Simulation summary

Ga-P bond breaking by H3PO4(aq) in GaP modeled as a Ga(OH)2(H2O)-PH2 cluster, extra explicit waters: 6, etchant: 1 M, path: new group binds to the metal first
functional: ωB97M-V/C-PCM//B3LYP-D4
remark: this method missed its lab check; in ωB97M-V/SMD it lies below a neighboring minimum, so is no barrier from that side; includes the metal's uptake of water; the metal may hold too few waters
free energy at 25 °C of the third activated complex (cleavage of the Ga-P bond) with the separated reactants taken as zero: -27.4 kJ/mol

hexagonal La2O3, aluminum dopant on a lanthanum site complexed with a strontium dopant on a lanthanum site, charge 0, spin 1/2, about C1 symmetry, nucleus: Sr with 6 O at 2.39 to 2.81 Å, part of the defect, 5.46 Å from the atom with the most spin
functional: HSE
remark: a lower, rearranged state exists; the isotropic part lacks core polarization
strontium-87 hyperfine tensor eigenvalue closest to zero: 0.12 MHz
⁸⁷Sr hyperfine principal value A2 (ordered by magnitude): 0.28 MHz
⁸⁷Sr A-tensor principal value A3 (ordered by increasing magnitude): 0.29 MHz